Computed values

When O interstitial at the a+c mixed threading dislocation core in AlN in P6₃mc, no. 186 (b = 1/3⟨11-23⟩, line direction [0001], slip plane (11̄00), lowest-energy core found, one defect every 10.0 Å along the line) is calculated with r2SCAN meta-GGA (remark: not checked against measurements), the charge transition level ε(+1/0) at the dislocation core, relative to the bulk VBM is 1.20 eV, the charge transition level ε(0/-2) at the dislocation core, relative to the bulk VBM is 2.43 eV, the charge transition level ε(+2/0) in the bulk, relative to the VBM is 1.23 eV and the charge transition level ε(0/-2) in the bulk, relative to the VBM is 2.70 eV.
We ran harmonic transition-state theory on RPBE//rev-vdW-DF2 on the reaction MoCl4* + SiCl3* → MoCl3* + SiCl4* on Si-terminated Mo5Si3(110) (remark: a bond is so stretched that an adsorbate may be little more than its pieces; close to its periodic image, so may depend on the cell's size; the barrier may be far too high, as the path may not begin at the reactant's lowest pose; the path's real top is probably higher; only an estimate, as no saddle converged) and found that its log10 of the forward reaction rate per site in s⁻¹ at unit coverages and 200 °C is -10.0, its log10 of the forward reaction rate per site in s⁻¹ at unit coverages and 300 °C is -6.0 and its log10 of the forward reaction rate per site in s⁻¹ at unit coverages and 400 °C is -3.2.
When the reaction SiH2I2* → SiH2I* + I* on Si-terminated IrSi(011) (axes b < a < c) precovered with 4.4 PF3 per nm² (1.57 nm² surface supercell) is calculated with rev-vdW-DF2 (remark: not checked against measurements; an adsorbed state may be short-lived), the reaction energy at infinite separation of the adsorbed species is -0.23 eV.
When Ti on Hf's site next to interstitial Li in monoclinic HfO2 in P21/c (charge +1, atom: O with 1 Ti at 1.95 Å, 1 Li at 2.10 Å and 2 Hf at 2.15 to 2.21 Å, 2.0 Å from the defect) is calculated with r²SCAN ΔSCF (remark: such values missed their lab check), the oxygen 1s core-electron binding energy minus its value at the same site in the defect-free lattice is 0.29 eV, the O 1s core-level shift with respect to the site-averaged pristine bulk value is 0.05 eV, the O 1s BE shift due to initial-state effects, relative to the same lattice site in the pristine bulk is 0.58 eV and the ΔEB(O 1s) due to final-state effects (vs. the same site in the pristine host) is -0.29 eV.
When Ga(C₂H₅)₂(CH₃O) + CH₃OH → Ga(C₂H₅)(CH₃O)₂ + C₂H₆ (gas-phase protonolysis) is calculated with transition-state theory with Eckart tunneling on PBE0-D3(BJ)//ωB97X-D3(BJ) (remark: the same calculation in ωB97M-V missed its lab check on rates), the common logarithm of the high-pressure limiting rate coefficient in cm³ molecule⁻¹ s⁻¹ at 100 °C is -20.4, the common logarithm of the high-pressure limiting rate coefficient in cm³ molecule⁻¹ s⁻¹ at 200 °C is -19.3, the common logarithm of the high-pressure limiting rate coefficient in cm³ molecule⁻¹ s⁻¹ at 300 °C is -18.5 and the common logarithm of the high-pressure limiting rate coefficient in cm³ molecule⁻¹ s⁻¹ at 400 °C is -17.9.
We ran harmonic transition-state theory on optB88-vdW//rev-vdW-DF2 on the reaction CH3NH* → CH3* + NH* on Al/Cu-terminated θ-CuAl2(101) (remark: the same calculation in rev-vdW-DF2 missed its lab check on barriers) and found that its log10 of the forward rate constant in s⁻¹ at 200 °C is -5.9, its log10 of the forward rate constant in s⁻¹ at 300 °C is -2.4, its log10 of the forward rate constant in s⁻¹ at 400 °C is 0.1 and its log10 of the reverse reaction rate per site in s⁻¹ at unit coverages and 300 °C is -7.9.
We ran a mean-field microkinetic model on optB88-vdW//rev-vdW-DF2 (worse than guessing on published processes) on thermal ALD of W on W(110) from WH2Cp2, then H2O2 (doses: 10 Pa for 2 s then 100 Pa for 10 s, with 5 s purges) (remark: this model missed its lab check; the precursor already loosens a ligand as it lands; the model has no sink for the precursor's carbon, so any that stays limits growth; saturation is unsure, as dense layers rebuild the surface; self-limited growth) and found that its net areal density of W atoms added per cycle at 400 °C is 1.8 atoms/nm².
When the etch step (*N)2(*NH)Si(OH) + HF(g) + H2O(g) → (*N)2SiF(OH)···*NH2 + H2O(g) (HF adding across the Si-N back bond (to *NH), with H2O as the proton's relay) on β-Si3N4(0001) with 6.0 NH2 and 6.0 NH per nm² (1.50 nm² cell) is calculated with RPBE//r²SCAN+rVV10 (remark: r2SCAN+rVV10 missed its lab check on barriers; a proton is already shared or passed in the adsorbed state), the activation energy barrier with the start of the path taken as zero is 1.50 eV.